Simulation summary

| compound | symmetry | theory | remark | B0 [GPa] |
|---|---|---|---|---|
| ZrSnS4 | Pmc21 | PET-OMAD-S+D3(BJ) (machine-learned potential) | - | 44 |
| Pt4Ag5 | I4/mmm | DFT-PBEsol | - | 176 |
| Ga2Al2P3As | Cmm2 | PET-OMat-S+D3(BJ) (machine-learned potential) | - | 80 |
| Ga5AlP5Sb | Pmm2 | DFT (LDA) | - | 82 |
| SrInN | P4/nmm | DFT-PBEsol | - | 66 |
| YPo | Fm-3m | rev-vdW-DF2 | - | 56 |
| HfZr2TiN4 | P4mm | PET-OMat-S (machine-learned potential) | - | 244 |
| MgNi4As2 | P42/mnm | DFT-PBEsol | - | 154 |
| Cr2NiCN | Cmc21 | SevenNet-0 (machine-learned potential) | - | 228 |
| Cu2VS4 | P-42m | DFT (LDA) | - | 34 |
| CrPd4 | I4/m | MACE-MPA-0 (machine-learned potential) | not the ground state | 150 |
| AlIn2N2P | Imm2 | DFT-r2SCAN | - | 121 |
| InAlTeS2 | Cm | rVV10 | - | 34 |
| B2 MoW | - | SG4 | - | 304 |
| MgYAuAg | F-43m | DFT-r2SCAN | - | 82 |
| Sc6HfZrO2 | Cm | DFT-PBEsol | - | 93 |
| AgBS2 | I-42d | DFT-r2SCAN | - | 99 |
| Y6AuSe5 | C2/m | DFT-PBEsol | - | 81 |
| MoIr5RhGa | Pmmm | PET-MAD-S 1.6 (machine-learned potential) | - | 268 |
| Li2CaY3S6 | C2/m | DFT-PBEsol | - | 62 |
| Sr2MgS2I2 | I4/mmm | N12 | - | 36 |
| Ir2CoNi | I4/mmm | MACE-MPA-0 (machine-learned potential) | - | 298 |
| TiVWMn | F-43m | DFT-PBEsol | - | 229 |
| Ga4SeS3 | Cm | DFT (LDA) | - | 36 |
| Ba3SrTa2O9 | P-3m1 | DFT-r2SCAN | - | 109 |
| RbFeO6I | P312 | CHGNet 0.3.0+D3(BJ) (machine-learned potential) | - | 45 |
| CsRbAuP | Ama2 | DFT-HSE06 | - | 18 |
| RuAl5 | I4/mcm | SevenNet-l3i5 (machine-learned potential) | - | 105 |
| Cs2ZnSnTe3Se | Cm | DFT-PBEsol | - | 18 |
| BaAg2GaGe | P4/nmm | PET-OMAD-S (machine-learned potential) | - | 60 |
| Be3HgTe2S2 | Cmm2 | MACE-MPA-0 (machine-learned potential) | - | 58 |
| VPd | P4/nmm | MEAM (force field) | doubtful: it relaxed to a cell whose proportions differ from the given one's by over 8% | 192 |